DFT results

At the r²SCAN level, Zn on Au's site in AuAl2 (space group Fm-3m) shows a partial charge on zinc from Bader analysis of -2.53 e, a Zn magnetic moment of 0 Bohr magnetons, a V_rel of -2.7 Å^3 and a minimum Zn-Al distance of 2.59 Å.
At the r²SCAN level, a S monovacancy in zincblende ZnS (charge 0, atom: Zn with 3 S at 2.26 Å, 2.7 Å from the defect) (remark: the vacancy's electrons may be shared out unevenly) shows a ground-state q_Bader(Zn) of 0.89 e and a shift in the QTAIM atomic charge of Zn from its value in the defect-free crystal of -0.05 e.